Computed values

face-centered cubic Pd | SevenNet-0 (machine-learned potential) | shear modulus (Hill average): 44.52 GPa | Young's modulus (Hill average): 122.5 GPa | elastic constant C11: 192.3 GPa | elastic constant C12: 150.1 GPa | elastic constant C44: 72.93 GPa [expt.: shear modulus 43.44 GPa (fcc (A1)), Young's modulus 112 GPa (in tension), C11 224 GPa (fcc), C12 173 GPa (fcc), C44 71.7 GPa (single crystal)]
tetragonal intermetallic Fe2Au3 (I4/mmm) | PBE | density: 14.80 g/cm³ | mean distance to the nearest neighbour: 2.744 Å | lattice constant a: 2.825 Å | lattice constant c: 19.76 Å | mean distance from the Au site to its 12 nearest neighbours: 2.842 Å
monoclinic hafnium titanium molybdenum silicide (Hf2TiMoSi4) (Pm) | PBE | volume: 15.9 Å³/atom
TbAs (Fm-3m), -1.5% biaxial strain in the (001) plane | PBEsol | magnetic moment: 2.99 μB/atom
trigonal GeVCSn (P3m1) | MACE-MPA-0 (machine-learned potential) | volume: 18.1 Å³/atom
tetragonal cesium potassium cadmium selenide (CsKCdSe2) (P-4m2) | MACE-MPA-0 (machine-learned potential) | elastic constant C44: 6.13 GPa | Poisson's ratio (Hill average): 0.315 | longitudinal speed of sound in a polycrystal: 2.900 km/s | transverse speed of sound in a polycrystal: 1.508 km/s | elastic Debye temperature: 149.7 K
InSbTe3, freestanding sheet, in the BiSbTe3 lattice | r2SCAN (remark: doubtful) | ionization potential: 5.15 eV
w-BN (P63mc), +2% uniaxial strain along [1-100] | LDA | mean transverse strain: -0.187 %